compound	system	theory	remark	result
distorted cubic TaN(100) without adsorbates	surface Ta atom (bonded to 5 N, and to N of the adsorbate; 0.5 Å below the adsorbate-free surface's top heavy atom; one of 3 alike) beside intact adsorbed ZrCp(NMe2)3, coverage 0.65 per nm²	r²SCAN ΔSCF on r²SCAN+rVV10 geometries	its lab check passed, but had no case like this; the thin slab distorts; the surface is metastable, as it has a lower form; the slab is probably too thin, so it may be 0.4 eV off; its calibration, in a metal, may not carry over	core-level Ta 4f7/2 binding energy (from the Fermi level, calibrated to one measured line) 23.95 eV
clean (110) surface of tantalum	surface Ta atom (bonded to 10 Ta, and to 2 C of the adsorbate; level with the adsorbate-free surface's top heavy atom; one of 2 alike) beside intact adsorbed hexafluoroacetylacetone (enol), coverage 0.81 per nm²	RPBE ΔSCF on r²SCAN+rVV10 geometries	its lab check passed, but had no case like this	core-level Ta 4f7/2 binding energy (from the Fermi level, calibrated to one measured line) 21.94 eV; core-level Ta 4f7/2 binding-energy shift (relative to the substrate's own line) 0.37 eV